According to HSE06 on r²SCAN geometries, an H atom (neighbours In at 2.28 Å (which has 5 O); nearest O at 1.90 and 2.48 Å) with the most spin in its sphere at an O vacancy holding two H (charge +1; as two H on metals; the missing O was bonded to 2 In and 1 Ga; nearest metals Ga at 1.7 Å, In at 2.0 Å, In at 2.4 Å, Ga at 3.3 Å and Zn at 3.9 Å) in amorphous InGaZnO4 with a low mass density of 4.75 g cm⁻³ (remark: a learned potential made the glass; the structure isn't a minimum in HSE06; this form is never the stable one in HSE06) has a l = 0 component of the spin population in the atom's PAW augmentation sphere of 0.284 electrons.